Within rev-vdW-DF2, C$_{2}$H$_{5}$ on Rh(111) with 3.0 preadsorbed PF$_{3}$ per nm² (periodic surface cell of 1.01 square nanometres) is found to have a minimum adsorbate–surface C–Rh distance of 2.10 Å, a longest carbon-hydrogen bond length in the adsorbate of 1.11 Å and a carbon–carbon bond length in the adsorbate of 1.51 Å. Within PBEsol on HSE06 geometries, Ta$_{\mathrm{Al}}$ in α-aluminum oxide (R-3c, No. 167) (charge -3, spin 1/2, about C1 symmetry, nucleus: O with 3 Al at 1.80 to 2.10 Å and 1 Ta at 2.15 Å, 2.15 Å from the atom with the most spin) (remark: this charge is never the stable one) is found to have a ¹⁷O Fermi contact term of -15.0 MHz, a ¹⁷O anisotropic HFCC A$_{aniso}$ (A∥ = A$_{iso}$ + 2A_aniso) of -6.76 MHz, a C$_{Q}$(¹⁷O) of 2.62 MHz and a Voronoi spin population of the atom of 0.059 electrons. the aqueous conversion of [VO(C6H4O2)(H2O)3] (distorted octahedral, doublet, ligand bound by 2 phenolic O) to [VO(C6H4O2)(H2O)2] (square pyramidal, doublet, ligand bound by 2 phenolic O) (balanced by liquid water; ligand, in any protonation state: catecholate) was studied in ωB97M-V/SMD//B3LYP-D4 with no outer waters (remark: not checked against measurements), where its standard Gibbs energy change (ΔG°, 25 °C) equals -4.2 kJ mol⁻¹. Within r2SCAN+rVV10//rev-vdW-DF2, the reaction Si3H8* → SiH3SiHSiH3* + H* on Si-terminated tetragonal WSi2(112) precovered with 8.0 Cl per nm² (1.24 nm² cell) (remark: the same calculation in rev-vdW-DF2 missed its lab check on clean surfaces' barriers; the layer has a lower arrangement that the search missed; the surface itself rearranges; counts from the reactant's rearranged layer; the top may be too high, as its layer is in a higher form than the reactant's; may include a further rebuilding of the surface) is found to have an apparent activation energy relative to the gas-phase reactant of 1.20 eV and a coverage-induced shift of the transition-state energy from its clean-surface value, both relative to the gas phase of 1.40 eV. An O atom (neighbours Ga at 1.89 Å (which has 4 O), In at 2.08 Å (6 O), In at 2.12 Å (6 O); 3.74 Å from the defect) at interstitial H (charge -1; as H on metal; nearest metals Ga at 1.9 Å, Ga at 2.0 Å, In at 2.0 Å, Zn at 2.6 Å and In at 3.3 Å) in amorphous In-Ga-Zn oxide (In:Ga:Zn = 2:3:1) was studied in r2SCAN meta-GGA (remark: not checked against measurements; a learned potential made the glass; usually not the lowest form at this charge; without the cell's charged background, about 0.2 eV higher per unit of positive charge; with the core hole its sign may differ), where its O 1s binding energy shift in the initial-state approximation, relative to the O mean in the pristine film equals 0.08 eV and its initial-state O 1s core-level binding energy shift relative to the same atom in the defect-free structure equals -0.35 eV. Within r2SCAN meta-GGA, an O atom (bonded to 1 In and 2 Ga; 2.92 Å from the defect) at interstitial H (charge -1; as a hydroxyl; nearest metals Ga at 2.3 Å, Zn at 2.6 Å, In at 2.7 Å, Ga at 2.7 Å and Ga at 3.0 Å) in amorphous In-Ga-Zn-O (In:Ga:Zn = 3:2:1) (remark: not checked against measurements; a learned potential made the glass; it may ionize in a larger cell; metals trap two of the electrons, and in HSE06 such forms are almost never as stable as charge +1; without the cell's charged background, about 0.2 eV higher per unit of positive charge; with the core hole its sign may differ) is found to have an O 1s binding energy shift in the initial-state approximation, relative to the O mean in the pristine film of 0.30 eV and an initial-state O 1s core-level binding energy shift relative to the same atom in the defect-free structure of 0.01 eV. Within RPBE//rev-vdW-DF2, AlBr$_{2}$Cl* → AlBr$_{2}$* + Cl* on the Al-terminated D0₂₃ ZrAl$_{3}$(110) surface (remark: this method puts whole depositions too far uphill) is found to have a reaction energy at infinite separation of the adsorbed species of -0.15 eV. Be on Al's site next to S on N's site in wurtzite AlN (P63mc) (charge +1, spin 1/2, about Cs symmetry, nucleus: N with 3 Al at 1.90 Å, with the most spin) was studied in r2SCAN on HSE06 geometries (remark: in a test radical the isotropic part was over 25% off the all-electron value), where its ¹⁴N isotropic hyperfine coupling constant equals 42.4 MHz and its axial part b of the ¹⁴N hyperfine interaction (A∥ = a$_{iso}$ + 2b) equals 33.7 MHz. Within r2SCAN+rVV10, the band of the twist of CH2 bonded to two C (the lower in wavenumber of 2 such; one mode per cell) at the reacting site after the step Ru(chd)(CO)3 → Ru(chd)(CO)2* + CO (chd = 1,3-cyclohexadiene) on α-cristobalite SiO2(101) with 4.9 single silanols per nm² (1.6 nm² cell) (remark: not checked against measurements; the product may have lower forms) is found to have an infrared intensity per cell for polarization perpendicular to the surface of 4.6 km/mol. F on O's site next to Si on Hf's site in HfSiO4 (I41/amd) (charge +2, spin 1/2, about C1 symmetry, nucleus: O with 2 Si at 1.71 to 1.77 Å and 1 Hf at 2.56 Å, 2.64 Å from the atom with the most spin) was studied in HSE06 hybrid DFT, where its N$_{p}$↑ − N$_{p}$↓ in the atom's PAW sphere equals 0.022 electrons. a 5-atom Au cluster on TiN(111), with a full layer of F in the places of the next N (lowest form found, unreacted with the surface) was studied in r2SCAN+rVV10 (remark: this method missed its lab check; a larger cell may hold a lower, longer shape; rests on an intact structure that is metastable against reacting with the surface; an idealized termination), where its E_3 + E_2 − E$_{N}$ (adsorbed clusters, N the total number of atoms) equals 2.52 eV. In_B at the B core of the 30° Shockley partial dislocation in cubic BAs (boron arsenide) (F-43m, No. 216) (Burgers vector 1/6⟨112⟩, line along ⟨110⟩, glide plane (111), core structure: glide set, with its core atoms paired along the line, one defect per 13.5 Å of line) was studied in HSE06 on r2SCAN geometries (remark: the same calculation in r2SCAN missed its lab check in Si), where its defect–dislocation binding energy at E$_{F}$ = E$_{V}$ + 0.12 eV, positive for attraction equals 1.14 eV and its defect–dislocation binding energy at E$_{F}$ = E$_{V}$ + 1.16 eV, positive for attraction equals 1.14 eV.